First-principles data

tungsten at the Σ19 (116)[1$\bar{1}$0] symmetric tilt boundary of body-centered cubic Mo, one Mo atom replaced by solute per 0.61 nm² of GB, 3.8 Å from the boundary plane; DFT-r2SCAN (remark: this method missed its lab check); ΔE$_{seg}$ (bulk Mo substitutional reference, negative = exothermic segregation) 0.00 eV